CaIn2TiO6 [R3], neutral indium on the calcium site (InCa), supercell size: 40 atoms | DFT-r2SCAN | calculated widest gap near the Fermi level: 2.974 eV | calculated gap between filled and empty levels: 0.000 eV
Ni2AgTe3 [P-3m1], sulfur-for-tellurium substitution (STe), 1 of 18 replaced | PET-OMat-S (machine-learned potential) | substitution energy: -0.27 eV
Sr2P2O7 [C2/m], (110) face, 5.7 Å thick layer | HSE12s | ionization potential: 6.76 eV
Cs2RbI3 [Immm], (100) face, 8.0 Å thick layer | DFT-HSE06 | ionization potential: 5.64 eV
BaCaAsF, slab model of the (101) surface, film thickness ~8 Å, plane indexed on the ordered lattice, Zn replacing the outermost Ca atoms | DFT-HSE06 | calculated smallest direct gap: 1.846 eV
CsKSe5 [Cm], neutral Se vacancy (site 2 of 3), 28-atom cell | B3LYP | calculated widest gap near the Fermi level: 2.014 eV | calculated gap between filled and empty levels: 2.014 eV
Cs5AuBr4 [I4/mmm], (110) face, 14.4 Å thick layer | DFT-HSE06 | electron affinity: 1.40 eV
Sc2FePt [Fm-3m], neutral O interstitial, 32-atom cell, from the pure elements | DFT-HSE06 (remark: doubtful: it includes the strain energy of another functional's geometry) | formation energy: -5.77 eV
Pt4Cu2Al9 [P3m1], Hg substituting for Al (site 6 of 9), 1 in 27 | DFT-PBEsol | substitution energy: 0.90 eV
Pb3SSe2 [P21/m], (010) surface, 4.3 Å film | WC | calculated smallest direct gap: 1.755 eV
Sc3Co2Si3 [Cmcm] | DFT-r2SCAN | lattice constant a: 3.910 Å | lattice constant b: 9.901 Å | lattice constant c: 12.77 Å
Sc2RhGa3 [P6_3/mmc], zinc-for-gallium substitution (ZnGa), 1 of 18 replaced | MACE-MPA-0 (machine-learned potential) | substitution energy: 0.46 eV